Simulation summary

tetragonal Ga3ZnNd (space group I4mm, tetragonal) was studied in r2SCAN (remark: 4f moments left out), where its magnetic moment per atom equals 0.00 μB per atom. Within r²SCAN+rVV10, tetragonal Bi2GaBa (space group I4/mmm, tetragonal) is found to have a magnetic moment per atom of 0.00 μB per atom. Within r2SCAN, monoclinic ScTaAs2O12S (space group Cc, monoclinic) is found to have a magnetic moment per atom of 0.00 μB per atom. monoclinic K2Se2O7 (space group C2/c, monoclinic) was studied in r2SCAN, where its magnetic moment per atom equals 0.00 μB per atom. tetragonal BeCu2SiS4 (space group I-4, tetragonal) was studied in r²SCAN+rVV10, where its magnetic moment per atom equals 0.00 μB per atom. monoclinic AlAgSeS (space group Cc, monoclinic) was studied in r²SCANh, where its magnetic moment per atom equals 0.00 μB per atom. Within r²SCAN+rVV10, tetragonal TcZn7Hg24Se32 (space group I-42m, tetragonal) is found to have a magnetic moment per atom of 0.00 μB per atom. Within PBEsol, orthorhombic RhRu6Ta5 (space group Immm, orthorhombic) is found to have a magnetic moment per atom of 0.00 μB per atom. orthorhombic Lu2CaO4 (space group Pnma, orthorhombic) was studied in PBEsol, where its magnetic moment per atom equals 0.00 μB per atom. monoclinic VFe2Se3 (space group P21/c, monoclinic) was studied in HSE06, where its magnetic moment per atom equals 0.00 μB per atom. barite-type PbSO4 was studied in r²SCAN+rVV10, where its magnetic moment per atom equals 0.00 μB per atom. tetragonal Ga2CuAsTe2 (space group I-4m2, tetragonal) was studied in r²SCAN+rVV10, where its magnetic moment per atom equals 0.00 μB per atom.